{"compound": "gas-phase protolysis MoHCp(CO)3 + HCOOH → MoH(HCOO)(CO)3 + CpH", "method": "PW6B95-D3(BJ)//ωB97X-D3(BJ) (ωB97X-V for some structures)", "remark": "the same calculation in ωB97M-V missed its lab check on transition metals' reaction enthalpies", "ΔrH(298 K) [kJ/mol]": 132.6}
{"compound": "single W adatom on the Ru(0001) surface alloy with 25 at.% Ag in the outermost layer", "method": "RPBE", "remark": "not checked against measurements; the added element's arrangement is assumed", "hopping barrier along the easiest diffusion direction [eV]": 2.257, "E_exch, barrier for swapping with a top-layer atom [eV]": 1.943}
{"compound": "orthorhombic Sb2Se3", "system": "interstitial titanium, at the chemical-potential limit giving the lowest formation energy, Δμ(Ti) = -2.97 eV (elemental reference)", "method": "r²SCAN+rVV10 with HSE06 band edges", "remark": "a lower state may be missing; not checked against measurements", "formation energy at the VBM for charge state +4 [eV]": -1.39, "formation energy at the VBM for charge state +3 [eV]": -0.58, "formation energy at the VBM for charge state +2 [eV]": 0.42, "formation energy at the VBM for charge state +1 [eV]": 1.78, "formation energy at the VBM for charge state 0 [eV]": 2.47, "formation energy at the VBM for charge state -1 [eV]": 3.51}
{"compound": "TiN(001)–amorphous Al2O3–TiN(001) junction", "system": "O atom (bonded to 3 Al at 1.73 to 1.82 Å; 2.7 Å from the defect's centre; 3.8 Å into the amorphous Al2O3 from the electrode's outer plane) at interstitial O (1.9 Å into the amorphous Al2O3 from the electrode's outer plane) in a stack", "method": "PBEsol ΔSCF on r²SCAN geometries", "remark": "atoms' shifts narrowly missed their lab check; one small model of the interface; the stack has a lower, rebuilt form; includes a wider rearrangement of the stack", "ΔBE (O 1s, same atom, with defect minus without) [eV]": -0.33, "initial-state contribution to the O 1s core-level shift relative to the same atom without the defect [eV]": -0.38, "final-state relaxation contribution to the O 1s BE shift vs. the same atom with no defect [eV]": 0.05}
{"compound": "clean anatase TiO2(101)", "system": "surface Ti atom (bonded to 5 O, and to O of the adsorbate; 0.7 Å below the adsorbate-free surface's top heavy atom) beside intact adsorbed hexafluoroacetylacetone (enol), surface coverage 0.86 nm⁻²", "method": "r²SCAN ΔSCF on r²SCAN+rVV10 geometries", "remark": "its lab check passed, but had no case like this; at best metastable, as a reacted form is lower; less sure for a transition metal in a compound", "initial-state component of the Ti 2p3/2 binding energy shift with respect to the substrate line [eV]": 0.00}
{"compound": "fourth intermediate in the aqueous cleavage of the Si-N bond of Si(NHSiH3)(OH)2-NHSiH3 (a cluster model of silicon nitride) by acid hydrolysis with H3O⁺", "system": "3 further explicit waters, etchant at 1 mol/L, associative path; at this point: adduct", "method": "B3LYP-D4/C-PCM", "r(Si–N_leaving) [Å]": 1.991}
{"compound": "clean GaAs(001)-(2×4)β2", "system": "reaction Sb(CH3)3(g) → Sb(CH3)2* + CH3* (dissociative adsorption; Sb(CH3)2 goes to the As atom and CH3 to the Ga atom) at a threefold atom at the trench's edge and the dimer atom that it bears (bare Ga and bare As), 2.55 nm² slab cell", "method": "HSE06-D3(BJ)//r²SCAN+rVV10", "remark": "not checked against measurements", "binding energy before reaction (negative if bound) [eV]": -1.54, "reaction energy relative to the separated reactants [eV]": -1.70}
{"compound": "excess helium atom in a-TaN", "system": "in one cell, at the highest saddle of the easiest endless path, with nearby atoms Ta 1.81, Ta 2.00, N 2.08 Å away", "method": "r2SCAN", "remark": "a learned potential made the glass", "QTAIM charge on He [e]": -0.11, "est. partial vol. of He [Å3]": 7.8, "max. host atom displacement (N moves most) [Å]": 1.01}
{"compound": "CHCHCCHC* → CHCCHC* + CH* on Rh(100)", "method": "RPBE//rev-vdW-DF2", "remark": "not checked against measurements", "reaction energy at infinite separation of the adsorbed species [eV]": -0.57}
{"compound": "HfO2", "space_group": "Pca21", "system": "F on O's site next to Y on Hf's site, charge -1, spin 1/2, on the O site with 3 Hf at a mean 2.10 Å, about C1 symmetry, nucleus: Y with 7 O at 2.14 to 2.91 Å and 1 F at 2.36 Å, part of the defect, 3.88 Å from the atom with the most spin", "method": "HSE06", "remark": "hardly checked against measurements for such a metal; this charge is never the stable one; the electron may be partly the host's own; the isotropic part lacks core polarization", "⁸⁹Y Fermi contact coupling a_iso [MHz]": -0.27, "axial component b of the ⁸⁹Y hyperfine tensor (where A∥ = a + 2b) [MHz]": -0.10}
{"compound": "gaseous La(OH)(OEt)2", "system": "name: diethoxo(hydroxo)lanthanum", "method": "binary-encounter-Bethe (BEB) theory on G0W0 levels//ωB97X-D3(BJ)", "remark": "not checked against measurements", "maximum of the total ionization cross section σ_ion(E) for electron collisions [Å²]": 24.3, "electron energy at the ionization cross section maximum [eV]": 77}
{"compound": "bare Ta(110) surface", "system": "ordered monolayer of the thiol C11H22S (R-SH → RS* + ½ H2, R = undec-10-enyl), packing density 4.35 molecules/nm², 1 per supercell", "method": "BEEF-vdW on rev-vdW-DF2 geometries", "remark": "not checked against measurements", "average reaction energy per adsorbate (uncoated surface and gas as reference, negative = favourable) [eV]": -3.23, "bare-surface work function Φ0 [eV]": 5.01}